a free-standing (110) film of 8 cation layers cut from monoclinic (P21/c) Hf0.5Zr0.5O2, Hf and Zr in alternate planes, with 1 HF taken up on each face per 38 Å² cell | r2SCAN+rVV10 (remark: the same calculation in HSE06 missed its lab check; sensitive to the arrangement of H; the k-mesh can miss a band edge) | E_vac − E_VBM(bulk) on the side with the higher vacuum level: 7.74 eV | E_vac − E_VBM(bulk) on the side with the lower vacuum level: 7.66 eV
substrate-free HfO2 film 10 cation layers thick, cut parallel to the (112) plane of the tetragonal P42/nmc crystal, indexing cell: 3.6 × 3.6 × 5.2 Å, adsorbates: none | r2SCAN+rVV10 (remark: not checked against measurements; it may have no barrier to the lower form; only metastable; the k-mesh can miss a band edge) | mean ionization potential (IP) of the top and bottom surfaces: 6.64 eV | average electron affinity (EA) of the top and bottom surfaces: 2.28 eV
free-standing TiO2(110) thin film (rutile, P42/mnm, 6 cation layers), 2×1 in-plane supercell, bare slab, 1 Ta replacing Ti plus 1 N replacing O in a 38 Å² cell, dopants in the film's middle layers | one-shot HSE06 on r2SCAN+rVV10 orbitals and geometries (remark: not checked against measurements; the k-mesh can miss a band edge) | ionisation potential referenced to the higher of the two faces' vacuum levels: 8.00 eV | IP (surface with the lower vacuum level): 7.87 eV
6-cation-layer unsupported (101) slab of anatase TiO2 (space group I41/amd), 2×1 in-plane supercell, bare slab, 1 La replacing Ti plus 1 F replacing O in a 39 Å² cell, dopants in the film's middle layers | r2SCAN+rVV10 (remark: not checked against measurements; the k-mesh can miss a band edge) | ionisation potential referenced to the higher of the two faces' vacuum levels: 7.61 eV | IP (surface with the lower vacuum level): 7.56 eV | depth of the conduction band minimum below the higher of the two surface vacuum levels: 4.94 eV | E_vac − E_CBM on the side where the vacuum level is lower: 4.89 eV | theoretical bandgap energy (counting any surface states): 2.7 eV
a free-standing (001) film of 2 cation layers cut from polar orthorhombic (Pca21) ZrO2, polar axis c, 1×2 cell, with 1 × (O²⁻ added on the positive face and O²⁻ taken off on the negative face) per 53 Å² cell, faces named by its polarization as cut | HSE06 on r2SCAN+rVV10 geometries (remark: not checked against measurements; the film left that phase as it relaxed, and what it became depends on the search; the k-mesh can miss a band edge) | ionization energy at the positive polar face: 8.95 eV | IP on the negative side of the polarization: 8.95 eV | electron affinity (positive polarization face): 3.63 eV | electron affinity χ of the negatively poled surface: 3.63 eV
free-standing wz-AlN(0001) (bulk space group P6_3mc, thickness of 7 cation layers), 2×2 lateral cell, 3 adsorbed OH⁻ on the positive polar face and 3 H⁺ on the negative one, 1 Sc on Al sites per 33 Å² in the central layers of the film | one-shot HSE06 on r2SCAN+rVV10 orbitals and geometries (remark: not checked against measurements; sensitive to the arrangement of H; the k-mesh can miss a band edge) | ionization energy at the positive polar face: 6.02 eV | IP on the negative side of the polarization: 4.22 eV | electron affinity (positive polarization face): 2.62 eV | electron affinity χ of the negatively poled surface: 0.82 eV | theoretical bandgap energy (counting any surface states): 3.4 eV
free-standing TiO2(110) thin film (rutile, P42/mnm, 6 cation layers), 2×1 in-plane supercell, bare slab, 1 Al replacing Ti plus 1 F replacing O in a 38 Å² cell, dopants in the film's middle layers | one-shot HSE06 on r2SCAN+rVV10 orbitals and geometries (remark: not checked against measurements; the k-mesh can miss a band edge) | ionisation potential referenced to the higher of the two faces' vacuum levels: 8.39 eV | IP (surface with the lower vacuum level): 8.18 eV
(110)-cut slab of B1-AlN (Fm-3m) with 10 cationic layers and vacuum on both sides, 2×2 supercell, 2 HF adsorbed on each surface per 46 Å² cell | r2SCAN+rVV10 (remark: not checked against measurements; sensitive to the arrangement of H; the k-mesh can miss a band edge) | mean ionization potential (IP) of the top and bottom surfaces: 5.01 eV | average electron affinity (EA) of the top and bottom surfaces: 2.26 eV | theoretical bandgap energy (counting any surface states): 2.8 eV
free-standing (100) slab of polar orthorhombic (Pca21) HfO2 with 6 cation layers, polar axis [001], bare (1×2) slab, 1 Be on Hf sites and 1 oxygen vacancy per 51 Å², dopants in the 2nd cation layer | r2SCAN+rVV10 (remark: not checked against measurements; the k-mesh can miss a band edge) | depth of the valence band maximum below the vacuum level of the face near the dopants: 7.87 eV | ionisation energy of the far face: 7.67 eV | electron affinity Eea of the film face nearer the dopant atoms: 3.56 eV | depth of the conduction band minimum below the vacuum level of the far face: 3.37 eV | theoretical bandgap energy (counting any surface states): 4.3 eV
substrate-free ZrO2 film 6 cation layers thick, cut parallel to the (101) plane of the tetragonal P42/nmc crystal, indexed on a 3.6 × 3.6 × 5.2 Å cell, bare, doped with 1 Ta for Zr and 1 N for O per 45 Å² cell, dopants in the middle layers | r2SCAN+rVV10 (remark: not checked against measurements; the k-mesh can miss a band edge) | ionisation potential referenced to the higher of the two faces' vacuum levels: 7.13 eV | IP (surface with the lower vacuum level): 7.03 eV | depth of the conduction band minimum below the higher of the two surface vacuum levels: 3.04 eV | E_vac − E_CBM on the side where the vacuum level is lower: 2.94 eV | theoretical bandgap energy (counting any surface states): 4.1 eV
freestanding (100)-oriented cubic fluorite CeO2 (Fm-3m) film 6 cation layers thick, added O coverage of 1 per 29 Å² on each face, bound as peroxide | one-shot HSE06 on r2SCAN+rVV10 orbitals and geometries (remark: this method missed its lab check; the k-mesh can miss a band edge) | average bulk-referenced IP of the two surfaces: 8.44 eV